Calculated properties

Compound & System & Functional & Remark & Core-level Zr 3d5/2 binding energy (from the vacuum level of the adsorbate-free surface, calibrated to one measured line) [eV] \\
\hline
bare monoclinic ZrO2(-111) & surface Zr atom (bonded to 6 O, and to I of the adsorbate; 1.3 Å below the adsorbate-free surface's top heavy atom; one of 3 alike) beside reacted SiH2I2 (split into H2ISi (on O and Zr) and I (on Zr)), coverage 0.75 per nm² & PBEsol ΔSCF on r²SCAN+rVV10 geometries & its lab check passed, but had no case like this; its calibration, in a metal, may not carry over; other products may be lower; less sure for a transition metal in a compound & 186.37 \\